We ran HSE06 hybrid DFT on Mg₂AsCl (R3m) (biaxially strained by -3% in the (0001) plane) and found that its computed VBM–CBM gap is 0.53 eV.

We ran GGA-PBE on CaBe2CS (P3m1) and found that its computed VBM–CBM gap is 1.23 eV.

When InF₃ (Pm3̄m) (using the ScF₃ cell parameters) is calculated with r2SCAN meta-GGA, the computed VBM–CBM gap is 5.28 eV. Measurements on unstrained InF3 (R-3c) find a band gap of 8.2 eV.

When HfWO₅ (Pc) is calculated with GGA-PBE, the computed VBM–CBM gap is 0.94 eV.

We ran GGA-PBEsol on GeScInSe₄ (I4̄m2) (-3% axial strain along [001] at fixed cross-section) and found that its computed VBM–CBM gap is 0.00 eV.

When GeSb₂SeTe₃ (Cm) (biaxially strained by -1% in the (010) plane) is calculated with SCAN (remark: doubtful: the gap is so narrow that the bands may be crossed or inverted), the computed VBM–CBM gap is 0.11 eV.

We ran HSE06@PBE on InNbO2S2 (P21) (-1.6% biaxial strain in the (001) plane) and found that its computed VBM–CBM gap is 2.75 eV.

When InGa5NAs5 (P3m1) is calculated with HSE06 hybrid DFT, the computed VBM–CBM gap is 0.00 eV.